DFT results

Formula & Space group & System & Method & Work function Φ [eV] \\
\hline
tetragonal MgPdAs & I4/mmm, No. 139 & (114) face & DFT (PBEsol) & 4.3 \\
orthorhombic BaPt₃Zn₂ & Cmmm, No. 65 & (110) face & r2SCAN+rVV10 & 2.6 \\
tetragonal ReTc₂Si & P4/mmm, No. 123 & (103) face & DFT (r2SCAN) & 4.5 \\
antifluorite diberyllium boride & Fm3̄m, No. 225 & (111) face & DFT (PBEsol) & 4.2 \\
orthorhombic NaAl₄W₃Re₄O₂₇ & Pmc2₁, No. 26 & (010) face & DFT (r2SCAN) & 5.5 \\
HfTi2Nb4Mo & C2/m & (71-2) surface & DFT (r2SCAN) & 4.4 \\
orthorhombic TiTaO₄ & Cmmm, No. 65 & (010) face & DFT (r2SCAN) & 4.2 \\
trigonal HfNb₅ & P3̄m1, No. 164 & (112̄0) face & r2SCAN+rVV10 & 4.6 \\
monoclinic FeCoGe₂ & P2₁, No. 4 & (102) face & DFT (r2SCAN) & 4.4 \\
cubic BaBiO₃ (barium bismuth oxide) & Pm3̄m, No. 221 & (110) face & r2SCAN+rVV10 & 4.6 \\
AgSn3 & Pmmm & (102) surface & DFT (r2SCAN) & 4.2 \\
rhombohedral La₂GeTe & R3̄m, No. 166 & (101̄4) face & r2SCAN+rVV10 & 3.7 \\
tetragonal ZnGaAl₂ & P4/mmm, No. 123 & (221) face & r2SCAN+rVV10 & 4.2 \\
tetragonal PrB₂C₂ & P4/mbm, No. 127 & (112) face & DFT (r2SCAN) & 2.4 \\
trigonal Hf₃MoAl₂ & P3̄m1, No. 164 & (0001) face & DFT (r2SCAN) & 3.7 \\
orthorhombic Sc₃GeSe₂ & Immm, No. 71 & (001) face & DFT (r2SCAN) & 2.9 \\
cubic VWTc₂ & Fm3̄m, No. 225 & (331) face & DFT (r2SCAN) & 4.5 \\
tetragonal RbKBi₂O₆ & P4/mmm, No. 123 & (201) face & DFT (r2SCAN) & 5.6 \\
tetragonal Ti₂NTe₂ & I4/mmm, No. 139 & (001) face & r2SCAN+D4 & 4.9 \\
hexagonal Ag₃Au₂Sb & P6̄2m, No. 189 & (101̄1) face & r2SCAN+rVV10 & 4.5 \\
LiPd3H4 & I4/mmm & (100) surface & DFT (r2SCAN) & 4.5 \\
rhombohedral GeAs₄ & R3̄m, No. 166 & (0001) face & r2SCAN+rVV10 & 5.0 \\
ScHfN2 & P4/nmm & (110) surface & DFT (r2SCAN) & 1.9 \\
hexagonal Ti₂B₂C & P6₃/mmc, No. 194 & (101̄2) face & DFT (PBEsol) & 3.8 \\